When Sb2S3 (Pnma) is measured, the static permittivity is 180 (along c). r2SCAN and r2SCAN+rVV10 predicts that Sb₂S₃ (antimony sulfide) (space group P1̄, No. 2) has an εs of 10.6.
r2SCAN+U and HSE06 gives CaLaCrMoO₆ (space group Pc, No. 7) an εs of 21.2.
r2SCAN and r2SCAN+rVV10 predicts that SbSBr (space group Pnma) has an εs of 99.1.
r2SCAN gives Ag₂SiS₃ (space group Cmc2₁, No. 36) an εs of 9.3.
r2SCAN+U and HSE06 gives NaTiF₄ (space group Pbcn, No. 60) an εs of 6.5.
r2SCAN gives Ca₄Mg₃H₁₄ (space group P6̄2m, No. 189) an εs of 13.0.
r2SCAN predicts that Ba₂Ge₅Si₃O₁₈ (space group P6̄, No. 174) has an εs of 8.7.
r2SCAN+rVV10 and HSE06 predicts that C₂H₁₀F₁₀N₂Np₂ (space group C2/c, No. 15) has an εs of 10.3.